compound & case & theory & remark & classical activation energy for electron capture at charge +1, from the CC diagram [eV] & Marcus barrier height for electron trapping at the defect with charge +1 [eV] \\
\hline
baddeleyite-type hafnium(IV) oxide & cobalt in an interstitial position, spin magnetic moments of 2 and 1 μB in charge states +1 and 0, respectively, metastable in charge state 0 & HISS & such barriers missed their lab check, and real ones can be far lower & 0.00 & 0.00 \\